## tetragonal ZrPt5Al in P4/mmm
r2SCAN meta-GGA results
average volume per atom: 16.2 A^3/atom

## Sc11Ga4Al9 in Cmmm
r2SCAN meta-GGA results
average volume per atom: 18.9 A^3/atom

## orthorhombic Zr3Rh2PdIn2Al in Amm2
r2SCAN meta-GGA results
average volume per atom: 18.5 A^3/atom

## Y3Zn4Ge4 in Immm
r2SCAN meta-GGA results
average volume per atom: 19.2 A^3/atom